Computed values

As measured, In2Au (Fm-3m) has a formation enthalpy of -18 kcal/mol, or -0.26 eV/atom (298.15 K).
Task: estimate the GGA-PBE result for In2Au (C2/m).
Answer: formation energy per atom -0.18 eV per atom

Task: estimate the GGA-PBE result for Mo2NiO7 (R-3).
Answer: computed direct band gap 1.69 eV